Formula, Case, Functional, Remark, Result
bare silicon (001) surface with a 2×1 reconstruction, "band of the antisymmetric Si-H stretch of SiH2 bonded to Ge and Si (one mode per cell) at the reacting site after the step Si2H6(g) → Si2H5* + H* (at neighbouring atoms of two dimers in one row (bare Si and bare Ge)), computational cell 2.4 nm² in area", DFT-PBEsol, not checked against measurements; the product may have lower forms, IIR per cell (E ⊥ surface) 8.8 km/mol
low-cristobalite SiO2(101) (single-silanol coverage: 4.9 nm⁻²), "band of the bend of OH bonded to Si (the 3rd highest in wavenumber of 3 such; one mode per cell) at the reacting site after the step O-SiH2I* + H2O → O-SiH2(OH)* + HI (earlier: SiH2I2 binds at O-H and loses I as HI), computational cell 1.6 nm² in area", DFT-PBEsol, "not checked against measurements; the product may have lower forms; rough, from few k-points", "IIR per cell (in-plane, x + y) 130 km/mol"